[HSE06 hybrid DFT] cubic La6GdSe8 (#225), biaxially strained by -3.6% in the (001) plane: mean atomic volume = 28 A^3/atom
[r2SCAN meta-GGA] monoclinic Au2SnBi (#8): a = 11.19 Å, b = 8.964 Å, cell length c = 9.592 Å, volumetric mass density = 12.27 g/cc, mean nearest-neighbour distance = 2.839 Å, cell angle beta (conventional cell) = 125.6 °
[vdW-DF2] tetragonal Fe2InSi (#123) (remark: doubtful: it includes the strain energy of another functional's geometry): enthalpy of formation = 0.5 eV per atom
[GAM] rhombohedral Ta2Ru5 (#166): calculated band gap Eg = 0.0 eV
[DD-RSH-CAM] CO2-III, biaxially strained by +1.5% in the (010) plane: calculated band gap Eg = 12.5 eV
[PET-OMAD-S (machine-learned potential)] orthorhombic Cu2ScAlSe4 (#39): frequency of the lowest Γ-point optical mode (negative values denote imaginary frequencies) = 32.39 cm⁻¹
[HSE06 hybrid DFT] orthorhombic Ag3NbSeTe3 (#46), Cm atomic arrangement with 42% mixed pairs: mean atomic volume = 33 A^3/atom
[DFT (PBEsol)] ZrTiMoCo (P4mm): volumetric mass density = 7.923 g/cc, mean nearest-neighbour distance = 2.675 Å, a = 3.142 Å, cell length c = 6.243 Å, avg. NN distance at the Zr site (14 neighbors) = 2.925 Å
[SevenNet-l3i5 (machine-learned potential)] monoclinic CsAlS2 (#15): shear modulus (VRH average) = 6.04 GPa, modulus of elasticity (Hill average) = 15.54 GPa, VRH Poisson's ratio = 0.288, isotropic aggregate VP = 2.670 km/s, polycrystalline transverse sound velocity = 1.458 km/s, θD from the mean sound velocity = 151.3 K
[r2SCAN meta-GGA] tetragonal ZrMn2Ga3 (#123) (remark: doubtful: it includes the strain energy of another functional's geometry): enthalpy of formation = -0.3 eV per atom
[DFT (PBEsol)] PdCo2Pt5Ni2 (P2/m): mean atomic volume = 13 A^3/atom
[DFT (PBEsol)] MgMn2Hg2Te5 (Imm2), on the lattice of MgCd2Hg2Te5: total magnetic moment per atom = 1.0 μ_B/atom
[PET-OMat-S (machine-learned potential)] HfSnSSe3, sheet: enthalpy of formation = -0.9 eV per atom
[r2SCAN meta-GGA] Ge2SnSiO8 (Pmmm), +2% uniaxial strain along [001], other dimensions held: CBM effective mass = 0.27 mₑ
[rev-vdW-DF2] WMo3S2Se6 (P-6m2): enthalpy of formation = -0.7 eV per atom
[DFT-LDA] TaNbW6 (P4/mmm), +3% biaxial strain in the (001) plane (remark: doubtful: the k-mesh, or the interpolation on it, may be too coarse): DOS within ~0.2 eV of EF = 0.398 states/eV per atom
[DFT-LDA] hexagonal RhCo6Pt (#187): frequency of the lowest Γ-point optical mode (negative values denote imaginary frequencies) = 103.3 cm⁻¹
[rVV10] monoclinic C2H4O2SSe (#7), at p = 4.5 GPa: frequency of the lowest Γ-point optical mode (negative values denote imaginary frequencies) = 40.37 cm⁻¹
[DFT (PBEsol)] NiAg8In5 (Amm2), at 5 GPa: DOS within ~0.4 eV of EF = 0.323 states/eV per atom
[PET-OMat-S (machine-learned potential)] orthorhombic NbW5Mo6 (#71): shear modulus (VRH average) = 124.4 GPa, modulus of elasticity (Hill average) = 322.5 GPa, VRH Poisson's ratio = 0.296, isotropic aggregate VP = 5.615 km/s, polycrystalline transverse sound velocity = 3.022 km/s, θD from the mean sound velocity = 397.5 K
[r2SCAN meta-GGA] cubic Sc2GeSe4 (#227): CBM effective mass = 0.63 mₑ
[r2SCAN meta-GGA] SrHOF (P63mc), +1.5% shear strain between [1-100] and [11-20]: calculated band gap Eg = 5.3 eV
[TM] Ru2RhNiAl4 (P4mm): enthalpy of formation = -0.8 eV per atom
[B3PW91] monoclinic Sn4Cd2S3Te3 (#10), same cell size and shape as Sn4Ge2S3Te3 (remark: doubtful): calculated minimum direct band gap = 0.652 eV
[DFT (PBEsol)] tetragonal TlAu2PO4 (#121): enthalpy of formation = -0.9 eV per atom
[WC] tetragonal Ni3Au2Zn3 (#115): calculated band gap Eg = 0.0 eV
[r2SCAN meta-GGA] monoclinic BaCaRh4In2 (#10), biaxially strained by +2.4% in the (001) plane: mean atomic volume = 25 A^3/atom
[DFT-LDA] PbMg5Se4Te2 (P3m1): mh* (harmonic average over directions) = 0.507 mₑ
[DFT (PBEsol)] LuNi2Al5 (Immm): volumetric mass density = 5.643 g/cc, mean nearest-neighbour distance = 2.428 Å, a = 3.825 Å, b = 7.116 Å, cell length c = 9.237 Å, avg. NN distance at the Lu site (18 neighbors) = 3.276 Å
[AM05] tetragonal MgCdSe2 (#115): mean atomic volume = 27 A^3/atom
[r2SCAN meta-GGA] CuAg3V4O12 (Immm), -1.5% biaxial strain in the (001) plane (remark: doubtful: the average over energy may be far from the value at the Fermi level itself, and can even change the other way): DOS within ~0.4 eV of EF = 0.320 states/eV per atom
[r2SCAN+SOC] hexagonal Hf3V3GeSi2 (#189): calculated band gap Eg = 0.0 eV